When Cs2MgGeTe4 [C2] is calculated with DD-r2SCANH with spin-orbit coupling, the DD-r²SCANH E_g(min. direct) − E_g(fundamental) is 0.14 eV.
We ran DD-r2SCANH with spin-orbit coupling on Hf3GeO8 [I-42m] and found that its DD-r²SCANH E_g(min. direct) − E_g(fundamental) is 0.15 eV.
We ran DD-r2SCANH with spin-orbit coupling on ordered CdIn0.5Al0.5SbTe [C2] and found that its DD-r²SCANH E_g(min. direct) − E_g(fundamental) is 0.00 eV.
When ordered K0.5Na0.5Cu3S2 [P-3m1] is calculated with DD-r2SCANH with spin-orbit coupling, the DD-r²SCANH E_g(min. direct) − E_g(fundamental) is 0.00 eV.
When dolomite calcium magnesium dicarbonate [R-3] is calculated with DD-r2SCANH, the DD-r²SCANH E_g(min. direct) − E_g(fundamental) is 0.53 eV.
When SrSiTeO6 [P312] is calculated with DD-r2SCANH with spin-orbit coupling, the DD-r²SCANH E_g(min. direct) − E_g(fundamental) is 0.16 eV.
We ran DD-r2SCANH with spin-orbit coupling on Ga2GeO5 [Imm2] and found that its DD-r²SCANH E_g(min. direct) − E_g(fundamental) is 0.00 eV.
We ran DD-r2SCANH with spin-orbit coupling on CaAsPO6 [P-6c2] and found that its DD-r²SCANH E_g(min. direct) − E_g(fundamental) is 0.22 eV.